With PET-OMat-S (machine-learned potential), we obtain for the (100) facet of Pt2Al (Pnma) (10.8 Å film) a surface energy of 1.74 J/m². Calculations on the (110) facet of CaYAuSn (F-43m) (7.8 Å film) with optB88-vdW (remark: doubtful: it includes the strain energy of another functional's geometry) yield a surface energy of 0.82 J/m².